Simulation summary

ZnO2 in Pa-3, electrons by HSE06 + SOC → highest power factor over relaxation time (300 K) 46 ×10¹⁰ W/(m K² s), highest power factor over relaxation time (600 K) 69 ×10¹⁰ W/(m K² s), highest power factor over relaxation time (900 K) 84 ×10¹⁰ W/(m K² s)
CuAl3As2Se2 in P-4m2, No. 115, p-type carriers by r2SCAN + SOC (remark: The undoped crystal's own electrons and holes change the coefficient by 10 μV/K or more up to 10¹⁸ per cm³ at 900 K, and the second set's often at heavier doping and lower temperature too. Those values hang on the gap, and on giving electrons and holes the same relaxation time. r2SCAN usually makes a gap too narrow. HSE06 gives these bands a gap of 1.97 eV) → highest power factor over relaxation time (300 K) 15 ×10¹⁰ W/(m K² s), highest power factor over relaxation time (600 K) 34 ×10¹⁰ W/(m K² s), highest power factor over relaxation time (900 K) 46 ×10¹⁰ W/(m K² s)
NaPt3O4 in Pm-3n, No. 223, p-type carriers by r2SCAN + SOC (remark: The undoped crystal's own electrons and holes change the coefficient by 10 μV/K or more up to 10²¹ per cm³ at 300 K, up to 10²¹ at 600 K and up to 10²¹ at 900 K, and the second set's often at heavier doping and lower temperature too. Those values hang on the overlap, and on giving electrons and holes the same relaxation time. r2SCAN can close a real gap) → highest power factor over relaxation time (300 K) 0.60 ×10¹⁰ W/(m K² s), highest power factor over relaxation time (600 K) 2.0 ×10¹⁰ W/(m K² s), highest power factor over relaxation time (900 K) 3.6 ×10¹⁰ W/(m K² s)
Ga2TeSe2 in I41md, No. 109, conduction electrons by r2SCAN + SOC → highest power factor over relaxation time (with a coefficient of at least 100 microvolt per K, 300 K) 13 ×10¹⁰ W/(m K² s)
alpha-bismuth oxide in P21/c, No. 14, conduction electrons by HSE06 + SOC → highest power factor over relaxation time (300 K) 12 ×10¹⁰ W/(m K² s), highest power factor over relaxation time (600 K) 28 ×10¹⁰ W/(m K² s), highest power factor over relaxation time (900 K) 36 ×10¹⁰ W/(m K² s)
Ag3(NO3)2(N3) in Cmc21, No. 36, conduction electrons by HSE06 + SOC → highest power factor over relaxation time (300 K) 18 ×10¹⁰ W/(m K² s), highest power factor over relaxation time (600 K) 30 ×10¹⁰ W/(m K² s), highest power factor over relaxation time (900 K) 34 ×10¹⁰ W/(m K² s)
potassium uranate in I4/mmm, No. 139, p-type carriers by HSE06 + SOC → highest power factor over relaxation time (300 K) 17 ×10¹⁰ W/(m K² s), highest power factor over relaxation time (600 K) 34 ×10¹⁰ W/(m K² s), highest power factor over relaxation time (900 K) 48 ×10¹⁰ W/(m K² s)
AgGa2AsSe2 in I-4m2, electrons by r2SCAN + SOC (remark: The undoped crystal's own electrons and holes change the coefficient by 10 μV/K or more up to 10¹⁸ per cm³ at 600 K and up to 10¹⁸ at 900 K, and the second set's often at heavier doping and lower temperature too. Those values hang on the gap, and on giving electrons and holes the same relaxation time. r2SCAN usually makes a gap too narrow. HSE06 gives these bands a gap of 0.84 eV) → highest power factor over relaxation time (with a coefficient of at least 100 microvolt per K, 900 K) 5.7 ×10¹⁰ W/(m K² s)
BaAg2GeSeS3 in Cm, No. 8, conduction electrons by HSE06 + SOC → highest power factor over relaxation time (with a coefficient of at least 100 microvolt per K, 600 K) 5.5 ×10¹⁰ W/(m K² s), highest power factor over relaxation time (with a coefficient of at least 100 microvolt per K, 900 K) 11 ×10¹⁰ W/(m K² s)
Ba5P2O2 in Ima2, No. 46, conduction electrons by HSE06 + SOC → highest power factor over relaxation time (300 K) 4.3 ×10¹⁰ W/(m K² s), highest power factor over relaxation time (600 K) 12 ×10¹⁰ W/(m K² s), highest power factor over relaxation time (900 K) 19 ×10¹⁰ W/(m K² s)
Rb2UO2Cl4·2H2O in P-1, electrons by HSE06 + SOC (remark: The electrons are so heavy that they may hop rather than move in bands, which the calculation assumes) → highest power factor over relaxation time (300 K) 0.40 ×10¹⁰ W/(m K² s), highest power factor over relaxation time (600 K) 0.21 ×10¹⁰ W/(m K² s), highest power factor over relaxation time (900 K) 0.14 ×10¹⁰ W/(m K² s)
Sr2SnSbP in P21/m, No. 11, conduction electrons by HSE06 + SOC → highest power factor over relaxation time (with a coefficient of at least 100 microvolt per K, 300 K) 3.0 ×10¹⁰ W/(m K² s), highest power factor over relaxation time (with a coefficient of at least 100 microvolt per K, 600 K) 10 ×10¹⁰ W/(m K² s)
Na2PdH2 in I4/mmm, No. 139, p-type carriers by r2SCAN + SOC (remark: The undoped crystal's own electrons and holes change the coefficient by 10 μV/K or more up to 10²⁰ per cm³ at 300 K, up to 10²¹ at 600 K and up to 10²¹ at 900 K, and the second set's often at heavier doping and lower temperature too. Those values, of which some even have their sign reversed, hang on the overlap, and on giving electrons and holes the same relaxation time. r2SCAN can close a real gap. HSE06 gives these bands no gap) → highest power factor over relaxation time (300 K) 0.93 ×10¹⁰ W/(m K² s), highest power factor over relaxation time (600 K) 2.0 ×10¹⁰ W/(m K² s), highest power factor over relaxation time (900 K) 2.0 ×10¹⁰ W/(m K² s)
Cu2MgSiSe4 in Pmn21, No. 31, conduction electrons by r2SCAN + SOC → highest power factor over relaxation time (with a coefficient of at least 100 microvolt per K, 300 K) 1.6 ×10¹⁰ W/(m K² s), highest power factor over relaxation time (with a coefficient of at least 100 microvolt per K, 600 K) 5.4 ×10¹⁰ W/(m K² s)
Ca4Bi2Te in I-42d, No. 122, p-type carriers by r2SCAN + SOC (remark: The undoped crystal's own electrons and holes change the coefficient by 10 μV/K or more up to 10¹⁸ per cm³ at 900 K, and the second set's often at heavier doping and lower temperature too. Those values hang on the gap, and on giving electrons and holes the same relaxation time. r2SCAN usually makes a gap too narrow. HSE06 gives these bands a gap of 1.19 eV) → highest power factor over relaxation time (with a coefficient of at least 100 microvolt per K, 300 K) 2.8 ×10¹⁰ W/(m K² s)
Cu2ZnTiS4 in I-42m, No. 121, p-type carriers by HSE06 + SOC → highest power factor over relaxation time (300 K) 13 ×10¹⁰ W/(m K² s), highest power factor over relaxation time (600 K) 36 ×10¹⁰ W/(m K² s), highest power factor over relaxation time (900 K) 48 ×10¹⁰ W/(m K² s)
Ga3BN4 in Cm, holes by HSE06 + SOC → highest power factor over relaxation time (with a coefficient of at least 100 microvolt per K, 300 K) 5.1 ×10¹⁰ W/(m K² s)
zinc-blende GeSi in F-43m, holes by r2SCAN + SOC (remark: The undoped crystal's own electrons and holes change the coefficient by 10 μV/K or more up to 10¹⁹ per cm³ at 900 K, and the second set's often at heavier doping and lower temperature too. Those values hang on the gap, and on giving electrons and holes the same relaxation time. r2SCAN usually makes a gap too narrow. HSE06 gives these bands a gap of 1.04 eV) → highest power factor over relaxation time (300 K) 9.8 ×10¹⁰ W/(m K² s), highest power factor over relaxation time (600 K) 33 ×10¹⁰ W/(m K² s), highest power factor over relaxation time (900 K) 64 ×10¹⁰ W/(m K² s)
Bi2OSe2 in P4/nmm, No. 129, p-type carriers by HSE06 + SOC → highest power factor over relaxation time (300 K) 24 ×10¹⁰ W/(m K² s), highest power factor over relaxation time (600 K) 50 ×10¹⁰ W/(m K² s), highest power factor over relaxation time (900 K) 79 ×10¹⁰ W/(m K² s)
Sr2Sc2(B2O5)(BO3)2 in P-1, electrons by HSE06 + SOC (remark: The electrons are so heavy that they may hop rather than move in bands, which the calculation assumes) → highest power factor over relaxation time (300 K) 7.2 ×10¹⁰ W/(m K² s), highest power factor over relaxation time (600 K) 8.5 ×10¹⁰ W/(m K² s), highest power factor over relaxation time (900 K) 10 ×10¹⁰ W/(m K² s)
Pt4SeS3 in P-4m2, No. 115, conduction electrons by HSE06 + SOC → highest power factor over relaxation time (300 K) 15 ×10¹⁰ W/(m K² s), highest power factor over relaxation time (600 K) 40 ×10¹⁰ W/(m K² s), highest power factor over relaxation time (900 K) 67 ×10¹⁰ W/(m K² s)
TbCu4In in F-43m, No. 216, p-type carriers by r2SCAN + SOC (remark: The undoped crystal's own electrons and holes change the coefficient by 10 μV/K or more up to 10²⁰ per cm³ at 300 K, up to 10²¹ at 600 K and up to 10²¹ at 900 K, and the second set's often at heavier doping and lower temperature too. Those values hang on the overlap, and on giving electrons and holes the same relaxation time. r2SCAN can close a real gap. In the DFT code and without spin-orbit coupling, HSE06 gives these bands no gap) → highest power factor over relaxation time (300 K) 20 ×10¹⁰ W/(m K² s), highest power factor over relaxation time (600 K) 77 ×10¹⁰ W/(m K² s), highest power factor over relaxation time (900 K) 110 ×10¹⁰ W/(m K² s)
AgMg2InSe4 in Cm, No. 8, conduction electrons by r2SCAN + SOC (remark: The undoped crystal's own electrons and holes change the coefficient by 10 μV/K or more up to 10¹⁸ per cm³ at 900 K, and the second set's often at heavier doping and lower temperature too. Those values hang on the gap, and on giving electrons and holes the same relaxation time. r2SCAN usually makes a gap too narrow. HSE06 gives these bands a gap of 1.15 eV) → highest power factor over relaxation time (300 K) 1.5 ×10¹⁰ W/(m K² s), highest power factor over relaxation time (600 K) 4.3 ×10¹⁰ W/(m K² s), highest power factor over relaxation time (900 K) 7.8 ×10¹⁰ W/(m K² s)
potassium tetrafluorobromate in I4/mcm, No. 140, conduction electrons by r2SCAN + SOC → highest power factor over relaxation time (300 K) 4.4 ×10¹⁰ W/(m K² s), highest power factor over relaxation time (600 K) 9.7 ×10¹⁰ W/(m K² s), highest power factor over relaxation time (900 K) 12 ×10¹⁰ W/(m K² s)